Computed values

Compound	Space group	Case	Theory	Remark	Result
amorphous Si3N4 film surface with NH2 and NH site densities of 4.3 and 4.3 nm⁻², respectively	-	reaction [C2H3O2]* + Ru(C6H6)(chd) → [C2H3O2]Ru(C6H6)* + chd (Ru(C6H6)(chd) = (benzene)(1,3-cyclohexadiene)ruthenium) at a full inhibitor layer of acetic acid (bound by AcOH + NH2* → C2H3O2* + NH3; 4.3 per nm²), less one molecule per cell,, 1.16 nm² surface unit cell, gas-phase pressure of 10 Pa	transition-state theory on optB88-vdW//r²SCAN+rVV10	not checked against measurements; from a constrained structure, not a true saddle; its edge-sharing tetrahedra may be unusually reactive; one patch of a glass that a learned potential made; the slab has a lower form; the true top may be higher; with estimated vibrations	common logarithm of the net per-site reaction rate in s⁻¹ at 150 °C, competition from other reactions ignored -22.5; common logarithm of the net per-site reaction rate in s⁻¹ at 250 °C, competition from other reactions ignored -18.1; common logarithm of the net per-site reaction rate in s⁻¹ at 350 °C, competition from other reactions ignored -15.2
gas-phase reaction [In(NH2)3]2 → 2 In(NH2)3	-	-	a collision-limit estimate on r²SCAN-D4//PBE0-D3(BJ)	not checked against measurements	log10 of the upper limit to the high-pressure-limit rate constant (s⁻¹) at 200 °C -2.6; log10 of the upper limit to the high-pressure-limit rate constant (s⁻¹) at 300 °C 1.2; log10 of the upper limit to the high-pressure-limit rate constant (s⁻¹) at 400 °C 4.0
Ar–Hf pair (neutral atoms, isolated)	-	lowest-energy electronic solution found, vs. two non-interacting atoms	scalar-relativistic CCSD(T)	not checked against measurements; lacks spin-orbit coupling, which matters here	pair potential V(r) at r = 1.6 Å 14.76 eV; pair potential V(r) at r = 1.8 Å 7.089 eV; pair potential V(r) at r = 2 Å 3.426 eV; pair potential V(r) at r = 2.2 Å 1.718 eV; pair potential V(r) at r = 2.4 Å 0.941 eV; pair potential V(r) at r = 2.6 Å 0.549 eV
half-Heusler MgAuSn	F-43m	-	r²SCAN + Boltzmann transport	this method missed its lab check	phonon-limited electron mean free path at 295 K, calculated as ρλ divided by the phonon-limited resistivity 16.3 nm; current-weighted average mean free path of electrons at 295 K 17.1 nm
Mn–Ag pair (neutral atoms, isolated)	-	positive sign corresponds to δ+ on Ag, lowest electronic state obtained	scalar-relativistic r²SCAN	-	electric dipole moment at an internuclear distance of 1.2 Å -0.47 D; electric dipole moment at an internuclear distance of 1.3 Å -0.24 D; electric dipole moment at an internuclear distance of 1.4 Å -0.61 D; electric dipole moment at an internuclear distance of 1.5 Å -0.14 D; electric dipole moment at an internuclear distance of 1.6 Å -0.33 D; electric dipole moment at an internuclear distance of 1.8 Å -0.64 D
gaseous HfF(NH2)	-	name: amidofluorohafnium	ωB97X-D3(BJ)	-	charge on the Hf atom from Hirshfeld population analysis (HPA) 0.44 e; charge on the F atom from Hirshfeld population analysis (HPA) -0.28 e; net Hirshfeld charge on the amido (NH2) group -0.16 e
hydroxylated (010) face of beta-Ga2O3, originally bearing 5.8 terminal and 5.8 bridging OH per square nanometer, of which 2.9 per square nanometer are replaced by fluorine	-	reaction OH(surface) + HF(g) → F(surface) + H2O(g), simulation cell with a 1.37 nm² cross-section parallel to the surface	r²SCAN+rVV10	not checked against measurements	mean energy change of the reaction on going from zero to this coverage -0.41 eV; mean ΔE_rxn from 0.7 nm⁻² up to this coverage -0.40 eV
amorphous In-Ga-Zn oxide (In:Ga:Zn = 2:2:1)	-	O atom (bonded to 1 In, 1 Ga and 2 Zn at 1.90 to 2.21 Å), defect-free, quenched sample 6	DFT (r2SCAN)	such values missed their lab check; a learned potential made the glass	¹⁷O quadrupole coupling C_Q (eQV_zz/h) 2.92 MHz; quadrupole asymmetry parameter η 0.34
In-Ga-Zn oxide (amorphous, 1:4:1 metal atomic ratio)	-	O atom (bonded to 3 Ga and 1 Zn; 3.07 Å from the defect) at interstitial H (charge -1; as a hydroxyl; nearest metals Ga at 2.4 Å, Zn at 2.5 Å, Zn at 2.5 Å, Ga at 2.8 Å and In at 3.0 Å)	HSE06 on r²SCAN geometries	such values missed their lab check; a learned potential made the glass; it may ionize in a larger cell; metals trap two of the electrons, and in HSE06 such forms are almost never as stable as charge +1	¹⁷O quadrupole coupling C_Q (eQV_zz/h) 3.47 MHz
wurtzite GaN	P63mc	F on N's site, charge +2, no free-carrier scattering, averaged over directions	PBEsol (partly with r²SCAN force constants) + T-matrix and Boltzmann transport	the same calculation in r2SCAN missed its lab check on dopants that give free carriers; the defect's scattering is probably a little low	defect concentration for a 10% reduction in lattice thermal conductivity at 300 K 5.8e+18 cm^-3; defect concentration for a 50% reduction in lattice thermal conductivity at 300 K 1e+20 cm^-3
tetragonal NbRu	-	structure optimized with r2SCAN	LAK	the lattice has imaginary phonons at 295 K in one or more functionals	vF (Fermi-surface average) 5.72 ×10⁵ m/s
second transition state in the aqueous cleavage of the Si-O bond of SiF3-OSi(CH3)3 (a cluster model of a silylated oxide or low-k film) by HF2⁻	-	3 further explicit waters, etchant at 1 mol/L, associative path; at this point: Si-F forms and 4 H transfers	ωB97M-V/SMD//B3LYP-D4	-	WBI of the Si–O bond to the leaving group 0.63; intrinsic atomic orbital (IAO) charge on the Si center 2.01 e; intrinsic atomic orbital (IAO) charge of the departing oxygen -0.99 e; Wiberg bond order of the Si–F bond being formed 0.14
germanium–hydrogen bond cleavage by HCl in aqueous media for germanium modeled as a GeH(GeH3)2–H cluster	-	1 M pre-complexed etchant, +3 explicit H2O, direct reaction, no adduct formed	LC-ωPBE-D3(BJ)/SMD//B3LYP-D4	this method missed its lab check; ωB97M-V's barriers for Ge and SiGe are far above those from measured etch rates	effective activation Gibbs energy at 25 °C (maximum rise above the lowest preceding minimum, reactants included) 119.8 kJ mol⁻¹; decadic logarithm of the Eyring–Polanyi rate per bond in s⁻¹ at 25 °C with the pre-formed etchant complex at 1 mol dm⁻³ -8.2
CH3CH adsorbed on Si-terminated PtSi(011) (axes b < a < c)	-	-	RPBE//rev-vdW-DF2	the same calculation in rev-vdW-DF2 missed its lab check	formation energy with CH4(g) and H2(g) as reference states 2.16 eV
ZnTe (zinc telluride)	-	Hf_Zn center	r²SCAN+rVV10 with HSE06 band edges	-	0–0 transition energy for electron capture starting from charge state +2 1.32 eV; dFC (electron capture, initial charge state +2) 0.15 eV; average phonon energy ⟨ħω⟩ for electron trapping at a defect of charge +2 19 meV; Huang–Rhys factor (lower bound) for electron capture in the +2 charge state 8.0; classical barrier for electron capture by multiphonon emission at a center of charge +2 2.27 eV; emission FWHM at 300 K for electron capture in charge state +2 0.21 eV
β-Ga2O3 (C2/m) with substitutional W_Ga at a concentration of 3.2×10²¹ cm⁻³ (8.33% of Ga sites)	-	neutral impurity under periodic boundary conditions, site surrounded by 6 O, site-symmetry group m (Cs), cell held at the undoped r2SCAN lattice, without spin-orbit coupling	DFT (r2SCAN)	not checked against measurements; one dopant per cell can't show mixed charge states; dopant states pin the Fermi level, so the carrier count is an estimate	number of delocalised electrons contributed per dopant 0.05
gas-phase dissociation 2-C5F8 → CF3CCCF2CF2 + F	-	parent molecule: octafluoro-2-pentyne	B2GP-PLYP-D3(BJ)//ωB97X-D3(BJ)	not checked against measurements	bond strength (BDE, 0 K) 5.21 eV
cubic Al3Sc (scandium trialuminide)	Pm-3m, cubic	freestanding 0.47-nm-diameter nanowire oriented along the [110] direction, 6 atoms per unit cell, composition Al4Sc2	PBEsol on rescaled r²SCAN geometries	not checked against measurements	energy ΔE above the bulk crystal at T = 0 K with Sc metal as the reservoir for atoms in excess of stoichiometry 1.493 eV per atom; surface energy per nominal area at 0 K (excess atoms referenced to Sc metal) 1.68 J m-2
the gas-phase dissociative ionization e⁻ + TiF4(OH2) → TiF4⁺ + H2O + 2 e⁻	-	-	r²SCAN-D4//ωB97X-D3(BJ)	not checked against measurements	thermochemical threshold Eth(0 K) 14.81 eV
bare Cu(111)	-	RuO4 adsorbed on a full inhibitor layer of pyridine (bound by pyridine → C5H4N* + ½ H2; 4.7 per nm²), less one molecule per cell,, 1.48 nm² cell	rev-vdW-DF2//r²SCAN+rVV10	not checked against measurements	non-dissociative adsorption energy (negative if bound) -2.67 eV
O(2×1)/Mo(110) with threefold-hollow adsorption at θ_O = 0.5	-	surface Mo atom (bonded to 2 O and 10 Mo, and to S of the adsorbate; 1.0 Å below the adsorbate-free surface's top heavy atom) beside intact adsorbed HexSH, coverage = 0.89/nm2	r²SCAN ΔSCF on r²SCAN+rVV10 geometries	its lab check passed, but had no case like this; at best metastable, as a reacted form is lower	Mo 3d5/2 core-electron binding energy (CEBE) from EF on a scale anchored to one measured line 228.37 eV; ΔEB(Mo 3d5/2) relative to the substrate line 0.47 eV; initial-state contribution to the substrate-referenced molybdenum 3d5/2 binding-energy shift 0.55 eV; Mo 3d5/2 XPS shift due to final-state effects, measured from the substrate's own peak -0.08 eV
tetragonal LaNiSi	I41md, tetragonal	structure optimized with r2SCAN	LAK + Boltzmann transport with a constant mean free path	not checked against measurements	orbital MR (B ⊥ I, Bλ = 100 T nm, three-axis average) 1.3 %; orbital MR (B ⊥ I, Bλ = 1000 T nm, three-axis average) 34 %; longitudinal orbital MR (three-axis average, field × mean free path = 100 T nm) 0.43 %; longitudinal orbital MR (three-axis average, field × mean free path = 1000 T nm) 9.3 %
surface reaction H2O* + Cl* ⟶ HCl* + OH* on the Ir(111) slab	-	-	harmonic transition-state theory on optB88-vdW//rev-vdW-DF2	the same calculation in rev-vdW-DF2 missed its lab check on barriers	200 °C forward rate constant per site at unit coverages, log10(k/s⁻¹) -0.7; 300 °C forward rate constant per site at unit coverages, log10(k/s⁻¹) 1.8; 400 °C forward rate constant per site at unit coverages, log10(k/s⁻¹) 3.5; log10 of the reverse rate constant in s⁻¹ at 300 °C, per site at unit coverages 12.2
HfZrO4	Pc	C on O's site next to a vacancy of O, polar orthorhombic phase, Hf and Zr in alternate (001) planes, charge -1, spin 1/2, on the O site with 1 Hf and 2 Zr at a mean 2.11 Å and the O site with 2 Hf and 2 Zr at a mean 2.19 Å, about C1 symmetry, nucleus: O with 2 Hf at 2.03 to 2.12 Å and 1 Zr at 2.17 Å, 3.19 Å from the atom with the most spin	r²SCAN on HSE06 geometries	this charge is never the stable one	nuclear quadrupole coupling constant of ¹⁷O 1.36 MHz; spin density integrated over the atom's Voronoi cell 0.044 electrons